Computed values

When NiSb2W (space group P6_3/mmc, hexagonal) is calculated with BEEF-vdW, the ΔEf is 0.3 eV atom⁻¹.